DFT results

When TiZrZn2 [Fm-3m] (on the lattice of HfZrZn2) is calculated with vdW-DF-cx, the DOS within ~0.2 eV of EF is 0.409 states/eV per atom.